{"formula": "InNb2Ti2", "case": "(010) slab, thickness t ≈ 11 Å (ordered-cell indices), Ga substitution at the outermost In sites", "xc": "r²SCAN", "remark": "doubtful", "magnetic moment [μB/atom]": 0.23}